First-principles data

PET-OMAD-S (machine-learned potential) gives Al<sub>8</sub>PNAs<sub>2</sub>Bi<sub>2</sub>Sb<sub>2</sub> (Pm, no. 6) (remark: doubtful: the cell and its end members may not have kept one structure) an energy of mixing from Al4PAsBiSb and Al4NAsBiSb in the Pm structure of 58.82 meV/atom.